First-principles data

Formula; Space group; Case; Method; Remark; Result; experimental value
Ba2NbS2Se2; I4/mmm; -; DFT-PBEsol; -; energy of formation -1.67 eV/atom; -
Hf3Zr2S6Se4; P3m1; 2 GPa; HSE06+D3(BJ); -; volume 21.3 Å³/atom; -
B6Ge; R-3m; -; rev-vdW-DF2; -; density of states within about 0.4 eV of the Fermi level 0.138 states/eV per atom; -
intermetallic Y2ScRh3Ni6; C2/m; -; r²SCAN+rVV10; -; net moment 0.28 μB/atom; -
strontium magnesium telluride Sr4MgTe5; I4/mmm; -; DFT-HSE06; -; computed smallest direct gap 2.279 eV; -
Rb2Sc2F4Br3Cl; I4mm; (001) plane strained biaxially by -3%; DFT-r2SCAN; -; volume 23.7 Å³/atom; -
CaB2C2; I4/mcm; -; DFT-r2SCAN; -; "shear modulus (Hill average) 102.7 GPa; Young's modulus (Hill average) 248.2 GPa; elastic constant C11 439.6 GPa; elastic constant C12 227.0 GPa; elastic constant C13 17.44 GPa"; -
Al4P2AsSb; P-4m2; -; GFN1-xTB (tight binding); -; volume 22.2 Å³/atom; -
Pb4HgSSe4; R3m; -; DFT-PBEsol; doubtful; "mean electronic relative permittivity 9.201; long-wavelength refractive index (mean over directions) 3.033"; -
intermetallic MgSc2Zr; P4mm; -; r²SCAN-L; -; volume 23.4 Å³/atom; -
NaAg2Cl3; I4/mmm; -; DFT-PBEsol; -; mean electron mass 0.29 m_e; -
gold rhodium selenide AuRhSe2; R-3m; -; PET-OMAD-S (machine-learned potential); -; "elastic constant C44 14.65 GPa; Poisson's ratio (Hill average) 0.377; longitudinal speed of sound in a polycrystal 3.658 km/s; transverse speed of sound in a polycrystal 1.627 km/s; elastic Debye temperature 197.0 K"; -
SnBi3; Pmm2; -; DFT-PBEsol; doubtful; mean Fermi velocity 6.344 10⁵ m/s; -
intermetallic TiNi2; Cmcm; uniaxial strain ∥ [010]: -1%; DFT-PBEsol; doubtful: the average over energy may be far from the value at the Fermi level itself, and can even change the other way; density of states within about 0.2 eV of the Fermi level 0.896 states/eV per atom; -
Na2CdGeSe4; I-42m; -; PET-OMat-S (machine-learned potential); without LO-TO splitting; top optical phonon 263 cm-1; -
intermetallic Ta3ZrW2; P4/mmm; uniaxial strain ∥ [001]: +1%; DFT-r2SCAN; -; mean transverse strain -0.287 %; -
cadmium mercury zinc telluride CdHg2ZnTe4; Cm; -; Stillinger-Weber (force field); -; volume 32.4 Å³/atom; -
magnesium tantalum boride MgTa3B8; P6/mmm; -; DFT-r2SCAN; -; volume 9.3 Å³/atom; -
intermetallic Pd8Ag; I4/mmm; -; DFT-HSE06; -; volume 15.2 Å³/atom; -
tin niobium oxide Sn2Nb2O7; C2/m; -; DFT-HSE06; -; computed band gap 2.81 eV; Sn2Nb2O7 (pyrochlore, Fd-3m): band gap = 2.4 eV
Ta3Mn; P4/mmm; -; OFR2; -; "density of states within about 0.2 eV of the Fermi level 1.005 states/eV per atom; mean Fermi velocity 4.479 10⁵ m/s"; -
sodium magnesium zirconium selenide Na2MgZrSe4; P2/m; (010) plane strained biaxially by +0.5%; HSE12; -; computed band gap 1.75 eV; -
NbAgRu; P63/mmc; on the lattice of NbCuAg; DFT-PBEsol; without LO-TO splitting; top optical phonon 283 cm-1; -
copper telluride Cu3Te2; P4mm; -; MS1; -; density of states within about 0.2 eV of the Fermi level 0.360 states/eV per atom; -
intermetallic MgMn2Au3; P4/mmm; -; DFT-PBEsol; "not the ground state; without LO-TO splitting"; top optical phonon 249 cm-1; -
SnGeCO6; P312; -; SOGGA11; without LO-TO splitting; top optical phonon 820 cm-1; -
gallium aluminum antimonide GaAl6Sb7; R3m; -; DFT-r2SCAN; -; mean electron mass 0.11 m_e; -
Ba4P2O; Cmce; (001) plane strained biaxially by +0.5%; DFT-r2SCAN; without LO-TO splitting; top optical phonon 385 cm-1; -
Y2ScGaN; P4/mmm; -; DFT-PBEsol; -; energy of formation -1.12 eV/atom; -
intermetallic CoNi2Al; R-3m; at the lattice parameters of CoNi2Cu; r²SCAN+rVV10; -; "density of states within about 0.2 eV of the Fermi level 0.767 states/eV per atom; mean Fermi velocity 3.603 10⁵ m/s; spin polarisation near the Fermi level -60.19 %; largest spin moment on one atom 1.964 μB"; -
Sc2Se2Te; Immm; 4 GPa; CAM-B3LYP; -; computed smallest direct gap 4.527 eV; -
hafnium aluminum carbide Hf2AlC; R-3m; -; WC; -; energy of formation -0.73 eV/atom; -